Computed values

formula  symmetry  functional  c44 [GPa]  largest normal-mode wavenumber at the simulation cell's Brillouin-zone center [1/cm]  ν_H  polycrystalline longitudinal sound velocity [km/s]  v_t (polycrystal) [km/s]  Debye characteristic temperature from elastic data [K]
CdAlGaS₄  I4̄  PET-OMAD-S (machine-learned potential)  32.30  439.1  0.262  4.462  2.533  298.7